non-crystalline InGaZnO₄, Zn atom (bonded to 4 O at 1.92 to 2.04 Å), undefected host, quenched structure no. 3
functional: r2SCAN with semicore states
remark: such values missed their lab check; a learned potential made the glass
⁶⁷Zn quadrupole coupling constant (C_Q): 18.7 MHz

amorphous In-Ga-Zn oxide (In:Ga:Zn = 2:1:1), Zn atom (neighbours O at 1.94, 1.98 and 1.98 Å; H at 1.61 Å; nearest metal Zn at 2.82 Å; 1.61 Å from the defect) at interstitial H (charge -1; as H on metal; nearest metals Zn at 1.6 Å, Zn at 1.7 Å, In at 2.6 Å, Ga at 2.9 Å and Zn at 3.2 Å)
functional: LAK on r2SCAN geometries
remark: such values missed their lab check; a learned potential made the glass; usually not the lowest form at this charge; includes a lasting rearrangement of the glass
⁶⁷Zn quadrupole coupling constant (C_Q): 9.1 MHz
EFG asymmetry parameter η: 0.77

a-InZnO (In:Zn = 1:3), Zn atom (bonded to 4 O; to 5 O without the defect; 2.94 Å from the defect) at interstitial H (charge -1; as a hydroxyl; nearest metals In at 2.4 Å, Zn at 2.5 Å, Zn at 2.6 Å, Zn at 2.8 Å and Zn at 2.9 Å)
functional: LAK on r2SCAN geometries
remark: such values missed their lab check; a learned potential made the glass; it may ionize in a larger cell; metals trap two of the electrons, and in HSE06 such forms are almost never as stable as charge +1; includes a lasting rearrangement of the glass
⁶⁷Zn quadrupole coupling constant (C_Q): -19.1 MHz

a-InGaZnO (In:Ga:Zn = 1:1:2), Zn atom (bonded to 4 O at 1.90 to 2.10 Å), undefected host, quenched structure no. 1
functional: r2SCAN with semicore states
remark: such values missed their lab check; a learned potential made the glass
⁶⁷Zn quadrupole coupling constant (C_Q): 22.3 MHz

a-InZnO (In:Zn = 1:2), Zn atom (bonded to 5 O; 2.75 Å from the defect) at interstitial H (charge -1; as H on metal; nearest metals Zn at 1.7 Å, Zn at 1.7 Å, Zn at 1.8 Å, Zn at 2.8 Å and In at 3.2 Å)
functional: LAK on r2SCAN geometries
remark: such values missed their lab check; a learned potential made the glass; it may ionize in a larger cell; usually not the lowest form at this charge
⁶⁷Zn quadrupole coupling constant (C_Q): -15.1 MHz

a-InGaZnO (In:Ga:Zn = 3:2:1), Zn atom (bonded to 4 O; 2.67 Å from the defect) at interstitial H (charge -1; as H on metal; nearest metals In at 1.9 Å, In at 1.9 Å, Zn at 2.7 Å, In at 3.2 Å and In at 3.3 Å)
functional: HSE06 on r2SCAN geometries
remark: such values missed their lab check; a learned potential made the glass; usually not the lowest form at this charge
⁶⁷Zn quadrupole coupling constant (C_Q): 22.3 MHz

a-InGaZnO (In:Ga:Zn = 1:3:6), Zn atom (bonded to 4 O at 2.01 to 2.05 Å), undefected host, quenched structure no. 2
functional: r2SCAN with semicore states
remark: such values missed their lab check; a learned potential made the glass; the sign means little, as η is near 1
⁶⁷Zn quadrupole coupling constant (C_Q): -16.7 MHz

a-InGaZnO (In:Ga:Zn = 2:1:3), Zn atom (bonded to 5 O at 1.99 to 2.49 Å), undefected host, quenched structure no. 1
functional: LAK on r2SCAN geometries
remark: such values missed their lab check; a learned potential made the glass
⁶⁷Zn quadrupole coupling constant (C_Q): -20.7 MHz

a-InGaZnO (In:Ga:Zn = 3:1:2), Zn atom (bonded to 4 O; 3.64 Å from the defect) at an O vacancy (charge +2; the missing O was bonded to 1 In, 1 Ga and 2 Zn; nearest metals Zn at 2.0 Å, Zn at 2.3 Å, In at 2.6 Å, Ga at 2.6 Å and In at 3.3 Å)
functional: LAK on r2SCAN geometries
remark: such values missed their lab check; a learned potential made the glass
⁶⁷Zn quadrupole coupling constant (C_Q): -6.1 MHz

a-InGaZnO (In:Ga:Zn = 1:1:4), Zn atom (bonded to 4 O at 1.94 to 2.11 Å), undefected host, quenched structure no. 2
functional: LAK on r2SCAN geometries
remark: such values missed their lab check; a learned potential made the glass
⁶⁷Zn quadrupole coupling constant (C_Q): -21.8 MHz

a-GaZnO (Ga:Zn = 1:2), Zn atom (bonded to 4 O at 1.92 to 2.02 Å) (the lower in coupling of 2 such), undefected host, quenched structure no. 1
functional: r2SCAN with semicore states
remark: such values missed their lab check; a learned potential made the glass
⁶⁷Zn quadrupole coupling constant (C_Q): -14.3 MHz

a-InGaZnO (In:Ga:Zn = 5:1:6), Zn atom (bonded to 4 O; to 5 O without the defect; 2.26 Å from the defect) at interstitial H (charge +1; as a hydroxyl; nearest metals Zn at 2.3 Å, Zn at 2.5 Å, In at 2.5 Å, In at 2.7 Å and In at 2.9 Å)
functional: r²SCAN
remark: such values missed their lab check; a learned potential made the glass; the sign means little, as η is near 1
⁶⁷Zn quadrupole coupling constant (C_Q): -13.7 MHz
EFG asymmetry parameter η: 0.93

amorphous In-Ga-Zn oxide (In:Ga:Zn = 1:2:1), Zn atom (bonded to 5 O at 1.95 to 2.21 Å), defect-free, quenched sample 2
functional: r2SCAN with semicore states
remark: such values missed their lab check; a learned potential made the glass
⁶⁷Zn quadrupole coupling constant (C_Q): -22.7 MHz

amorphous In-Ga-Zn oxide (In:Ga:Zn = 2:1:2), Zn atom (bonded to 4 O; 3.08 Å from the defect) at an O vacancy (charge 0; the missing O was bonded to 1 In and 3 Zn; nearest metals Zn at 1.5 Å, Zn at 1.6 Å, In at 2.0 Å, Zn at 3.1 Å and Ga at 3.6 Å)
functional: HSE06 on r2SCAN geometries
remark: such values missed their lab check; a learned potential made the glass
⁶⁷Zn quadrupole coupling constant (C_Q): 30.3 MHz

a-GaZnO (Ga:Zn = 1:5), Zn atom (bonded to 4 O at 1.93 to 2.22 Å), undefected host, quenched structure no. 2
functional: r²SCAN
remark: such values missed their lab check; a learned potential made the glass
⁶⁷Zn quadrupole coupling constant (C_Q): 24.8 MHz
EFG asymmetry parameter η: 0.37

a-InZnO (In:Zn = 1:5), Zn atom (bonded to 4 O; 3.83 Å from the defect) at an O vacancy (charge +2; the missing O was bonded to 4 Zn; nearest metals Zn at 2.1 Å, Zn at 2.5 Å, Zn at 2.6 Å, Zn at 2.7 Å and Zn at 3.7 Å)
functional: r²SCAN
remark: such values missed their lab check; a learned potential made the glass; includes a lasting rearrangement of the glass
⁶⁷Zn quadrupole coupling constant (C_Q): -17.9 MHz
EFG asymmetry parameter η: 0.79

amorphous In-Ga-Zn oxide (In:Ga:Zn = 2:3:1), Zn atom (bonded to 5 O at 1.95 to 2.29 Å), defect-free, quenched sample 2
functional: HSE06 on r2SCAN geometries
remark: such values missed their lab check; a learned potential made the glass
⁶⁷Zn quadrupole coupling constant (C_Q): -23.6 MHz